First-principles data

Within r2SCAN on HSE06 geometries, a nearest-neighbor Al_Ga–O_i pair in β-Ga2O3 (charge +1, spin 1/2, on the Ga site with 6 O at a mean 2.00 Å, about C1 symmetry, nucleus: O with 3 Ga at 1.79 to 1.92 Å, 3.55 Å from the atom with the most spin) (remark: in a test radical the isotropic part was over 25% off the all-electron value) is found to have an a_iso(¹⁷O) of -3.08 MHz and a ¹⁷O dipolar hyperfine coupling T (A∥ = a_iso + 2T) of -3.43 MHz. Within ωB97M-V//ωB97X-D3(BJ), gaseous S2F2 (name: disulfur difluoride) is found to have a S 3p character of the excess-electron orbital in the relaxed anion of 79 %, a F 2p character of the excess-electron orbital in the relaxed anion of 17 % and an rms radius of the anion orbital holding the extra electron after geometry relaxation of 1.8 Å.